DFT results

We ran BLYP on NiRu3 in Pmm2 and found that its density of states within about 0.2 eV of the Fermi level is 1.177 states/eV per atom and its mean Fermi velocity is 3.159 10⁵ m/s.
We ran HSE06 on β-MoGe2 in I4/mmm (+1.6% uniaxial strain along [001]) and found that its density of states within about 0.2 eV of the Fermi level is 0.098 states/eV per atom, its energy relative to the unstrained cell is 4.291 meV/atom and its uniaxial stress, positive in tension is 5.559 GPa.
We ran r2SCAN on Zn3Pt5 in R-3m and found that its density of states within about 0.2 eV of the Fermi level is 0.416 states/eV per atom.
When AgCu3 in Cmmm is calculated with TM, the density of states within about 0.2 eV of the Fermi level is 0.299 states/eV per atom and the mean Fermi velocity is 9.827 10⁵ m/s.
When CSi3 in P-4m2 is calculated with r2SCAN, the density of states within about 0.2 eV of the Fermi level is 0.082 states/eV per atom.
When Mo2Nb in Cmmm (constrained to the WMo2 lattice) is calculated with LAK, the density of states within about 0.2 eV of the Fermi level is 0.469 states/eV per atom.
When TiZrAs in I4/mmm (at 5 GPa) is calculated with LDA, the density of states within about 0.2 eV of the Fermi level is 0.531 states/eV per atom.
When GaCuPdIr in F-43m (+1% isotropic strain within the (001) plane) is calculated with rev-vdW-DF2, the density of states within about 0.2 eV of the Fermi level is 0.342 states/eV per atom, the mean Fermi velocity is 5.749 10⁵ m/s, the energy relative to the unstrained cell is 1.469 meV/atom and the mean in-plane stress, positive in tension is 1.693 GPa.